First-principles data

When the reaction Hf(NMe2)4 → C8H23HfN4* + H* (by C-H scission; Hf(NMe2)4 = tetrakis(dimethylamido)hafnium) at a full inhibitor layer of ethanethiol (bound by EtSH → C2H5S* + ½ H2; 6.1 per nm²) on clean (110) surface of tungsten (1.48 nm² periodic slab, gas held at 10 Pa) is calculated with transition-state theory on optB88-vdW//r²SCAN+rVV10 (remark: not checked against measurements; other bonds change too; the inhibitors move aside, over an unknown barrier; with estimated vibrations), the log10(k_−1/s⁻¹) for the reverse step at 250 °C is 9.3.
We ran transition-state theory on rev-vdW-DF2//r²SCAN+rVV10 on the reaction Mo(NMe2)4 → C8H23MoN4* + H* (by C-H scission, on the surface's metal atoms; Mo(NMe2)4 = tetrakis(dimethylamido)molybdenum) at a full inhibitor layer of aniline (bound by aniline → C6H6N* + ½ H2; 4.5 per nm²), less one molecule per cell, on bare TiN(100) (1.78 nm² cell, gas at 10 Pa) (remark: not checked against measurements; from a constrained structure, not a true saddle; other bonds change too; with estimated vibrations) and found that its log10(k_−1/s⁻¹) for the reverse step at 250 °C is 8.2.